Formula  Method  Remark  Standard deviation over sites of the lowest single-hop migration barrier for H moving between metal atoms, charge state -1 [eV]
H_i in low-density a-InGaZnO4 (ρ = 5.53 g/cm³)  HISS  a learned potential made the glass; not checked against measurements; in r2SCAN it would probably ionise first at some sites  0.50